1. ScHfGe₂Sb₂ (Imma, #74): r2SCAN meta-GGA mean Sc–neighbor distance (9 nearest neighbors) 2.945 angstrom